r2SCAN+rVV10 run on Tl2MnSe2 (C2/m) finished: density = 7.37 g/cm^3, energy relative to the most stable decomposition products = 13 meV/atom, cohesive energy = 3.33 eV per atom
DFT (r2SCAN) run on GaMn₆Pt (P4/mmm, No. 123) finished: density = 8.49 g/cm^3, cohesive energy = 3.79 eV per atom, DOS(EF) = 0.60 per eV per atom